Q: What does HSE06 on r²SCAN geometries give for an O atom (bonded to 1 In and 2 Zn; 2.91 Å from the defect) at interstitial H (charge -1; as H on metal; nearest metals Ga at 1.7 Å, Zn at 1.7 Å, Zn at 3.4 Å, In at 3.6 Å and Zn at 3.6 Å) in InGaZnO₄ (amorphous, low density, 4.75 g/cm³) (remark: such values missed their lab check; a learned potential made the glass; usually not the lowest form at this charge)?
A: The C_Q(¹⁷O) is 5.27 MHz.

Q: What does transition-state theory on ωB97M-V//r²SCAN+rVV10 give for the reaction [C2H2N3]* + Mo(CO)6 → [C2H2N3]Mo(CO)5* + CO at a full inhibitor layer of 1,2,4-triazole (bound by triazole + OH* → C2H2N3* + H2O; 3.4 per nm²), less one molecule per cell, on amorphous SiO2 with 4.1 OH per nm² (1.45 nm² cell, gas at 10 Pa) (remark: not checked against measurements; one patch of a glass that a learned potential made; the slab has a lower form; with estimated vibrations)?
A: The −kB d ln k_des/d(1/T) of the gaseous product at 250 °C is 0.25 eV and the log10 of the first-order rate constant for desorption of the gaseous product in s⁻¹ at 250 °C is 11.1.